First-principles data

## α-quartz SiO2(0001) with 9.7 geminal silanols per nm², etch step (*O)SiF3 + SF4(g) → *OSF3 + SiF4(g) (SF4 breaking the last Si-O back bond; once the site has reacted with 1 HF), 1.44 nm² cell
HSE06-D3(BJ)//r2SCAN+rVV10 with a ωB97M-V cluster correction results
remark: not checked against measurements
adsorption energy before reaction (negative if bound): -0.26 eV
reaction energy (from the separated reactants to the separated products): 0.58 eV
reaction energy (from the separated reactants to the adsorbed products, before desorption): 0.56 eV

## hydroxylated rutile SnO2(110) (4.7 terminal OH nm⁻², 4.7 bridging OH nm⁻²), reaction O-H* + Ga(NMe2)3 → O-Ga(NMe2)2* + HNMe2 (first ligand exchange), 1.29 nm² cell
rev-vdW-DF2//r2SCAN+rVV10 results
remark: not checked against measurements; charge probably enters the slab's conduction band, so it's sensitive to the k-mesh and method; sensitive to the slab's thickness
adsorption energy before reaction (negative if bound): -1.34 eV

## CoCl2(10-14) plus one CoCl2 unit, ligand transfer Cl* + H(Me2amd) → Me2amd* + HCl (Me2amd = N,N'-dimethylacetamidinate), which hands Me2amd to the added Co atom (originally bonded to 4 Cl), 1.49 nm² cell
r2SCAN+rVV10 results
remark: not checked against measurements
adsorption energy before reaction (negative if bound): -2.30 eV
reaction energy (from the separated reactants to the separated products): -0.50 eV
reaction energy (from the separated reactants to the adsorbed products, before desorption): -1.08 eV
desorption energy of the gaseous product: 0.58 eV

## F-covered GaN(0001) having three F atoms for each four uppermost Ga, etch step *GaF + HCl(g) → *GaF-Cl + H (on 1 N), where Cl is shared with Ga (HCl splitting its H-Cl bond), at a site where one Ga atom starts bonded to F at 1.77, N at 1.95, N at 1.97, N at 1.97 Å, 1.05 nm² cell
rev-vdW-DF2//r2SCAN+rVV10 results
remark: not checked against measurements; the polar slab has an unscreened field
adsorption energy before reaction (negative if bound): -0.16 eV